{"compound": "Al5 Ru1", "space_group": "P4/mmm, tetragonal", "method": "LDA", "atomic volume [Å³/atom]": 15.1}
{"compound": "Mo1 Si6 Zr1", "space_group": "P4/mmm, tetragonal", "method": "MACE-MPA-0 (machine-learned potential)", "atomic volume [Å³/atom]": 14.6}
{"compound": "Hg3 Mg3 Se5 Te1", "space_group": "P3m1, trigonal", "method": "r²SCAN", "atomic volume [Å³/atom]": 29.0}
{"compound": "Ge2 Mg1 Sr3", "space_group": "Pn-3m, cubic", "method": "PET-OMAD-S (machine-learned potential)", "atomic volume [Å³/atom]": 33.0}
{"compound": "Al3 Co1 Ni1 Ru1", "space_group": "P4mm, tetragonal", "system": "under biaxial strain of +2% in the (110) plane", "method": "HSE06", "atomic volume [Å³/atom]": 12.4}
{"compound": "Ge2 Se1", "space_group": "Cmcm, orthorhombic", "system": "under 2 GPa", "method": "LDA", "atomic volume [Å³/atom]": 22.3}
{"compound": "B2 O3 Pb1 S3 Zr1", "space_group": "P1, triclinic", "method": "PBE0-1/3", "atomic volume [Å³/atom]": 17.6}
{"compound": "As1 B2 N1", "space_group": "P-4m2, tetragonal", "method": "SG4", "atomic volume [Å³/atom]": 9.4}